DFT results

With PBE+D3(BJ), we obtain for Pt3SSe3Te2 in #156 (biaxially strained by +1.5% in the (0001) plane) a calculated energy gap of 0.00 eV.

Calculations on beta-cristobalite SiO2 in #227 (biaxially strained by +0.5% in the (111) plane) with PBE+D3(BJ) yield a calculated energy gap of 6.39 eV. As measured, unstrained SiO2 (amorphous, fused silica) has a band gap of 8.9 eV.

Calculations on MgCdZn2O4 in #38 (uniaxial strain ∥ [010]: +1.5%) with GW (G0W0 from PBE) yield a calculated energy gap of 1.58 eV.

Calculations on Al3GaSb2As2 in #42 (biaxially strained by +0.8% in the (001) plane) with HSE06@PBE yield a calculated energy gap of 1.06 eV.